Calculated properties

* clean anatase TiO₂(001), etch step CHF3(g) → CF2 (near the surface, with no covalent bond to it) + F (on 1 Ti) + H (on 1 O) (CHF3 breaking its C-F bond), 1.28 nm² cell: r2SCAN+rVV10 (remark: the saddle covers only a later part of the step) ZPVE correction to the activation barrier from the adsorbed state -0.19 eV, ZPE correction to ETS (referenced to separated reactants) -0.15 eV
* the reactant complex of the gas-phase ligand exchange AlF3 + Zn(C2H5)2 → Al(C2H5)F2 + Zn(C2H5)F, singlet: PW6B95-D3(BJ)//ωB97X-D3(BJ) (remark: not checked against measurements) ΔH(298 K) relative to separated reactants -60.2 kJ mol⁻¹
* amorphous Ta₂O₅ with 4.7 OH per 100 Å² of surface, reaction O-H* + HfCl4 → O-HfCl3* + HCl at a full inhibitor layer of (dimethylamino)trimethylsilane (bound by SiMe3(NMe2) + H* → SiC3H9* + C2H7N; 3.9 per nm²), less one molecule per cell,, 1.27 nm² cell, gas at 10 Pa: transition-state theory on HSE06-D3(BJ)//r2SCAN+rVV10 (remark: not checked against measurements; one patch of a glass that a learned potential made; the slab has a lower form; with estimated vibrations) log10 of the net rate per site in s⁻¹ at 150 °C, ignoring competing reactions -0.7, log10 of the net rate per site in s⁻¹ at 250 °C, ignoring competing reactions -0.6, log10 of the net rate per site in s⁻¹ at 350 °C, ignoring competing reactions -0.6
* orthorhombic ScOs₃B₄ in Cmcm, r2SCAN structure, axes a < c < b: DFT (PBEsol) ballistic-limit conductance per cross-sectional area, current crossing the (111) plane 0.329 ×10¹⁵ S/m²
* gaseous RuI2⁻, anion of: ruthenium diiodide: ωB97M-V//ωB97X-D3(BJ) spin multiplicity of the ground state 4
* the reaction HCOOH* → CHOH* + O* on Ru(0001) precovered with 1.3 PhEt per nm², 1.59 nm² cell, PhEt: ethylbenzene: rev-vdW-DF2 (remark: this method missed its lab check on clean surfaces' barriers; the clean surface's cell may differ in width) transition-state energy relative to that on the clean surface, both referenced to the gas phase 0.01 eV
* CHF₃ adsorbed on a β-Si₃N₄(0001) surface terminated with 6.0 OH nm⁻² and 6.0 NH nm⁻², coverage 0.67 per nm², intact: ωB97M-V//r2SCAN+rVV10 (remark: not checked against measurements; the surface is metastable, as it has a lower form) adsorption energy, negative when adsorption is favourable -0.34 eV
* WO₂Cl₂ adsorbed on the Si-terminated (112) surface of tetragonal WSi₂: RPBE//rev-vdW-DF2 (remark: the same calculation in rev-vdW-DF2 missed its lab check on binding energies) harmonic free energy of adsorption at 10 Pa and 200 °C -0.02 eV, harmonic free energy of adsorption at 10 Pa and 300 °C 0.27 eV, harmonic free energy of adsorption at 10 Pa and 400 °C 0.55 eV
* gas-phase ion-pair formation e⁻ + InMe2Cl → InMe2⁺ + Cl⁻ + e⁻: r2SCAN-D4//ωB97X-D3(BJ) (remark: not checked against measurements) 0 K thermochemical threshold energy 6.62 eV
* bare Co(0001), surface Co atom (bonded to 9 Co, and to O of the adsorbate; 0.1 Å above the adsorbate-free surface's top heavy atom; one of 9 alike) beside reacted O3 (split into 3 × O (on Co)), coverage 1.19 per nm²: r2SCAN ΔSCF on r2SCAN+rVV10 geometries (remark: its calibration, in a metal, may not carry over; other products may be lower; about the mean of a spin-split line) Co 2p3/2 core-level binding energy (CLBE, Fermi-level reference, aligned to one measured peak) 778.49 eV
* gaseous cyclo[C(CH2)CHCHCHCH], 10 Pa in 100 Pa of N2: unimolecular rate theory on PBE0-D3(BJ) (remark: the same calculation in ωB97M-V missed its lab check on main-group rates; faster routes may be missing) log10 of the upper-bound overall first-order rate of one-step unimolecular decomposition in s⁻¹ at 100 °C -46.5, log10 of the upper-bound overall first-order rate of one-step unimolecular decomposition in s⁻¹ at 200 °C -33.0, log10 of the upper-bound overall first-order rate of one-step unimolecular decomposition in s⁻¹ at 300 °C -24.2, log10 of the upper-bound overall first-order rate of one-step unimolecular decomposition in s⁻¹ at 400 °C -18.0
* a-HfO₂ functionalized with OH at 6.7 groups/nm², C atom (bonded to 3 H and Si; one of 3 alike) of intact adsorbed SiMe3(OEt), coverage 0.84 per nm²: PBEsol ΔSCF on r2SCAN+rVV10 geometries (remark: its lab check passed, but had no case like this; one small patch, and a learned potential made the glass) C 1s XPS peak position on a binding-energy scale zeroed at the adsorbate-free surface's vacuum level and calibrated with one measured line 288.79 eV
* amorphous oxide of In and Ga in the atomic ratio 1:1, Ga atom (bonded to 5 O and 1 H; to 5 O without the defect; 1.97 Å from the defect) at interstitial H (charge -1; as H on metal; nearest metals Ga at 1.6 Å, Ga at 2.0 Å, Ga at 2.8 Å, In at 3.2 Å and In at 3.2 Å): HSE06 on r2SCAN geometries (remark: such values missed their lab check; a learned potential made the glass; usually not the lowest form at this charge) ⁷¹Ga C_Q 15.8 MHz
* H_i near the interface of Al₀.₂₅Ga₀.₇₅N grown pseudomorphically on GaN(0001), 2.5 Å into the Al0.25Ga0.75N from interface 1, the Ga face, (0001), of GaN against Al0.25Ga0.75N, bonded to 1 Ga + 1 N at charge +1, bonded to 1 Al + 2 Ga at charge -1: TASK (remark: one site in one model; a metastable level in HSE06; the same calculation in HSE06 missed its lab check) (0/-1) charge transition level above the VBM of GaN 1.41 eV
* reaction Ir(CH2CHCHCH2)(Cp)* + O* → Ir(CH2CHCHCH2)* + cyclo[CH(O)CHCHCHCH]* on Ir(211): optB88-vdW//rev-vdW-DF2 (remark: the same calculation in rev-vdW-DF2 missed its lab check; the barrier may be far too high, as the path may not begin at the reactant's lowest pose; DFT didn't follow the whole path) ETS − EIS, with the reactants adsorbed separately as the initial state 3.70 eV
* cubic C in Fd-3m, Cl substitutional (Cl_C), charge -2, spin 1/2, about Cs symmetry, nucleus: C with 4 C at 1.53 to 1.55 Å, 2.35 Å from the atom with the most spin: PBEsol on HSE06 geometries A_iso(¹³C) 17.1 MHz, anisotropic ¹³C HFC A_aniso (A∥ = A_iso + 2A_aniso) 1.04 MHz, atomic spin population (Voronoi partitioning) 0.015 electrons
* the reaction HCHO* → CH2* + O* on Mo(110): rev-vdW-DF2 (remark: not checked against measurements) reaction energy relative to isolated adsorbed species, without coadsorbate interactions -1.52 eV
* the gas-phase dissociative electron attachment e⁻ + Hf(NMe2)3 → Hf(NMe2)2⁻ + NMe2: r2SCAN-D4//ωB97X-D3(BJ) (remark: not checked against measurements) 0 K thermochemical threshold energy 3.67 eV
* F⁻ production by DEA to gas-phase RuFCl with RuCl as the neutral fragment: r2SCAN-D4//ωB97X-D3(BJ) (remark: not checked against measurements) 0 K thermochemical threshold energy 1.84 eV
* gas-phase reaction IrCl(CO)3 → IrCl(CO)2 + CO: CCSD(T)//PBE0-D3(BJ) (remark: not checked against measurements) heat of reaction, ΔH, at 298 K 136.5 kJ mol⁻¹
* monoclinic CuAl in C2/m, W-on-Cu substitution (W_Cu), the 2a Cu site, cell with β = 125°: RPBE (remark: not checked against measurements) formation energy relative to the most stable W site in the extreme Cu-rich limit, where a native defect has zero formation energy 0.68 eV, formation energy relative to the most stable W site in the extreme Al-rich limit, where a native defect has zero formation energy 0.68 eV, defect formation energy relative to the lowest-energy W site, with chemical potentials halfway between their extremes 0.68 eV
* clean TiO₂-terminated (001) surface of tetragonal SrTiO₃, etch step *OH + *OH → *O + H2O(g) (H2O forming from OH and a neighbouring OH; once the site has reacted with 2 HF), 1.21 nm² cell: RPBE//r2SCAN+rVV10 (remark: not checked against measurements) E_des of the gaseous product -0.07 eV
* one Re atom on a perfect InSe monolayer without a substrate: r2SCAN+rVV10 (remark: this method missed its lab check; a second code binds it more weakly) E_bind at the most favourable binding site, free-atom reference, positive when bound 3.73 eV
* Ni self-interstitial diffusion along the Σ3 (112)[1-10] symmetric tilt GB in CsCl-type NiAl: r2SCAN meta-GGA (remark: not checked against measurements) E_segr vs the same defect in bulk NiAl (<0 = bound) -1.19 eV